Calculated properties

formula & symmetry & theory & result \\
\hline
tetragonal Ca$_4$Ba$_2$N & I4/mmm, #139 & r²SCAN & magnitude of the N quadrupole coupling constant 0.608 MHz; maximum nitrogen nuclear quadrupole resonance (NQR) frequency 0.456 MHz \\
Hg2Os2O7 & Fd-3m & r²SCAN & magnitude of the Os quadrupole coupling constant 105 MHz; maximum osmium nuclear quadrupole resonance (NQR) frequency 54.6 MHz \\
monoclinic AlIr$_2$Sr$_2$ & C2/c, #15 & r²SCAN & magnitude of the Ir quadrupole coupling constant 590 MHz; maximum iridium nuclear quadrupole resonance (NQR) frequency 298 MHz \\
monoclinic Ir$_2$MgSc$_8$ & C2/m, #12 & r²SCAN & magnitude of the Ir quadrupole coupling constant 616 MHz; maximum iridium nuclear quadrupole resonance (NQR) frequency 308 MHz \\
orthorhombic IrRhCoTi & Pmmm, #47 & r²SCAN & magnitude of the Ir quadrupole coupling constant 196 MHz; maximum iridium nuclear quadrupole resonance (NQR) frequency 107 MHz \\
Hf4Ru3Ir & I4/mmm & r²SCAN & magnitude of the Ir quadrupole coupling constant 24.4 MHz; maximum iridium nuclear quadrupole resonance (NQR) frequency 12.2 MHz \\
tetragonal ZnAuPd & I4mm, #107 & r²SCAN & magnitude of the Au quadrupole coupling constant 41.1 MHz; maximum gold nuclear quadrupole resonance (NQR) frequency 20.5 MHz \\
tetragonal Pt$_4$PdSr$_2$Si$_3$ & P$\bar{4}$m2, #115 & r²SCAN & magnitude of the Pd quadrupole coupling constant 5.12 MHz; maximum palladium nuclear quadrupole resonance (NQR) frequency 1.54 MHz \\
tetragonal AgIrMg$_2$ & P4/mmm, #123 & r²SCAN & magnitude of the Ir quadrupole coupling constant 335 MHz; maximum iridium nuclear quadrupole resonance (NQR) frequency 168 MHz \\
monoclinic AuAg$_2$FrS$_2$ & C2/m, #12 & r2SCAN+rVV10 & magnitude of the Au quadrupole coupling constant 664 MHz; maximum gold nuclear quadrupole resonance (NQR) frequency 332 MHz \\
hexagonal SnHgCa & P6$_3$mc, #186 & r²SCAN & magnitude of the Hg quadrupole coupling constant 87.2 MHz; maximum mercury nuclear quadrupole resonance (NQR) frequency 43.6 MHz \\
tetragonal GaAu$_2$Sr$_5$ & I4/mcm, #140 & r²SCAN & magnitude of the Ga quadrupole coupling constant 2.53 MHz; maximum gallium nuclear quadrupole resonance (NQR) frequency 1.26 MHz \\